First-principles data

NaCl-type HfC, dilute-limit Mg incorporation by r2SCAN → solution energy of Mg on the Hf site 2.53 eV, heat of solution of magnesium on the hafnium sublattice at the solubility limit 2.53 eV, ΔV per Mg-for-Hf substitution -0.1 Å^3, E_b(Mg_Hf–vacancy) 1.13 eV